W_In-H complex near the a-Al2O3/a-In3GaZn2O8 interface, 2.5 Å into the amorphous In3GaZn2O8 from interface 1 by HSE06 hybrid DFT (remark: one site in one model; shallow levels aren't counted; includes a wider rearrangement of the stack; its depth differs with its charge) => Fermi-level-independent charge state in the band gap of amorphous In3GaZn2O8 4 e
a-HfO2/a-In3GaZn2O8 interface with a nearby oxygen vacancy, 2.5 Å into the amorphous In3GaZn2O8 from interface 1, at a site bonded to 3 In + 1 Zn by r2SCAN meta-GGA (remark: one site in one model; shallow levels aren't counted; a lower structure may be missing) => Fermi-level-independent charge state in the band gap of amorphous In3GaZn2O8 2 e